DFT results

In(SH)(g) + e⁻ → In(g) + SH⁻(g) was studied in ωB97M-V//ωB97X-D3(BJ) (remark: not checked against measurements), where its thermodynamic threshold energy at 0 K equals 0.92 eV.
A Ga atom (bonded to 4 O; 3.93 Å from the defect) at an O vacancy (charge +2; the missing O was bonded to 2 In, 1 Ga and 1 Zn; nearest metals Ga at 2.2 Å, In at 2.3 Å, In at 2.6 Å, Zn at 3.7 Å and Zn at 3.7 Å) in amorphous InGaZnO4 of low density (5.53 g/cm³) was studied in DFT-r2SCAN (remark: such values missed their lab check; a learned potential made the glass; includes a lasting rearrangement of the glass), where its C_Q(⁷¹Ga) equals 22.9 MHz and its asymmetry η_Q of the quadrupole coupling tensor equals 0.74.
Within rev-vdW-DF2, surface-bound SiBr2I on silicon-terminated tetragonal MoSi2(112) (remark: this method missed its lab check) is found to have a ΔE_form (ref. HBr(g), SiH4(g), HI(g), H2(g)) of -3.58 eV.
the B_Ru defect 3.0 Å below the Ru(10-10) surface was studied in RPBE on rescaled rev-vdW-DF2 geometries (remark: the same calculation in rev-vdW-DF2 missed its lab check on pure metals), where its E_subst for B replacing Ru, with μ(B) = E(BH3, gas) − (3/2)E(H2, gas) and μ(Ru) = E(solid Ru) per atom equals 1.12 eV and its segregation energy E_seg with respect to the same type of site at a depth of 4.6 Å (negative if this site is favoured) equals 0.03 eV.
a cluster of 6 Al atoms on the clean Ta termination of θ-TaN(0001) (lowest-lying isomer found, unreacted with the support) was studied in r2SCAN+rVV10 (remark: this method missed its lab check; the program warned about an electronic state; the slab's magnetism may be an artefact), where its binding energy per atom relative to isolated adatoms (positive = bound) equals 0.56 eV, its formation energy per atom with respect to bulk metal equals -0.99 eV, its mean adsorption energy per atom relative to free atoms (positive = exothermic) equals 4.73 eV and its fragmentation energy, N → 3 + 3 atoms, both fragments adsorbed equals 1.46 eV.
a Ta vacancy in a stack of monoclinic HfO2(001) between TaC(001) electrodes (outermost electrode layer at interface 1, site coordinated by 5 C + 1 O, 7.5×10¹³ cm⁻²) was studied in DFT-r2SCAN (remark: one site in one model), where its shortest distance across the vacancy, C-C equals 3.21 Å.
a ZrO2/SiO2 bilayer on Si(001) (interface 3, the second interface of SiO2 with ZrO2) was studied in DFT-r2SCAN (remark: one small model of the interface; the same calculation in HSE06 missed its lab check), where its VB offset (positive when the VBM of a-SiO2 lies above that of a-ZrO2) equals -0.43 eV and its conduction band offset (CBO) of amorphous ZrO2 relative to amorphous SiO2, positive if the ZrO2 CBM is higher equals -1.94 eV.
The reaction Si-O + HF → Si-F + H-O of one molecule with one Si-O bond in Hf2Si2O5N2 in non-crystalline form (at one 1.59 Å bond picked as typical, with the attacked Si bonded to 2 O and 2 N, and the leaving O to 1 Si and 1 Hf at an angle of 171° to the bond) was studied in transition-state theory on r2SCAN+rVV10 (remark: not checked against measurements; a learned potential made the glass; other bonds change too; includes the molecule's move from another atom, where it may react more easily; rough, as the saddle's unstable mode wasn't resolved; the attacked bond doesn't fully break; no tunnelling or back reaction), where its log10 of the attempt frequency in s⁻¹ at 25 °C, including the zero-point energy factor equals 12.4, its log10 of the attempt frequency in s⁻¹ at 400 °C, including the zero-point energy factor equals 12.2 and its log10 of the attempt frequency in s⁻¹ at 900 °C, including the zero-point energy factor equals 12.2.
Within r2SCAN-D4//ωB97X-D3(BJ), the gas-phase dissociative electron attachment e⁻ + InHMeCl → InHMe⁻ + Cl (remark: not checked against measurements) is found to have a thermodynamic threshold energy at 0 K of 3.03 eV.
the second transition state in the aqueous cleavage of the Si-O bond of SiF3-OSi(OH)2F (a cluster model of SiO2) by HF (3 further explicit waters, etchant at 1 mol/L, associative path; at this point: Si-O forms and H transfer) was studied in B3LYP-D4/C-PCM, where its Si(central)–O(leaving) bond length equals 1.719 Å, its unsigned wavenumber of the imaginary mode equals 348 cm^-1, its incipient Si–O bond length equals 2.149 Å and its ∠(forming bond, bond to LG) equals 84 degrees.
the gas-phase dissociation AlMe(OMe)2 → AlMe(OMe) + OCH3 was studied in r2SCAN-D4//ωB97X-D3(BJ) (remark: not checked against measurements), where its dissociation energy at 0 K equals 4.62 eV.
C54 TiSi2(001) roughened by 0.75 monolayer of its own atoms on random lattice sites (mean of 2 samples, 157 Å² surface cell, with a the shortest axis and c the longest) was studied in DFT-r2SCAN (remark: not checked against measurements; the bare face reconstructs in this cell), where its share of surface-reflected electrons that conserve k∥ equals 0.28 and its share of reflected electrons that change band equals 0.56.